First-principles data

Q: What does r²SCAN+rVV10 give for polar orthorhombic (Pca21) HfO2 with Si on 6.25% of the cation sites and Ti on 6.25% of the cation sites (stress-free, one quasi-random Hf28Si2Ti2O64 cell, single domain, axis 1 the long one and 3 along the polarization as counted from fluorite) (remark: not checked against measurements; the polar phase is strongly distorted)?
A: The elastic constant C44 is 79 GPa, the elastic constant C55 is 32 GPa and the elastic constant C66 is 86 GPa.

Task: estimate the r²SCAN+rVV10 result for HfO₂:(Ca,Ta) in the polar Pca2₁ phase, on 3.12% and 6.25% of cation sites respectively (mechanically free, single Hf₂₉Ta₂CaO₆₄ SQS, monodomain, long axis as 1, polarization as 3, sign of P taken from the fluorite reference) (remark: not checked against measurements).
Answer: elastic constant C44 97 GPa, elastic constant C55 97 GPa and elastic constant C66 139 GPa

Task: estimate the r²SCAN+rVV10 result for Ho-doped polar orthorhombic ZrO₂ (Pca2₁) with Ho on 6.25% of cation sites and charge-compensating vacancies on 1.56% of O sites (mechanically free, single Zr₃₀Ho₂O₆₃ SQS, monodomain, long axis as 1, polarization as 3, sign of P taken from the fluorite reference) (remark: not checked against measurements).
Answer: elastic constant C44 82 GPa, elastic constant C55 77 GPa and elastic constant C66 111 GPa

Task: estimate the r²SCAN+rVV10 result for Al,Sc-codoped polar orthorhombic (Pca2_1) HfO₂ with Al on 3.12% and Sc on 3.12% of the cation sites and compensating vacancies on 1.56% of the O sites (mechanically free, single Hf₃₀AlScO₆₃ SQS, monodomain, long axis as 1, polarization as 3, sign of P taken from the fluorite reference) (remark: not checked against measurements).
Answer: elastic constant C44 94 GPa, elastic constant C55 86 GPa and elastic constant C66 130 GPa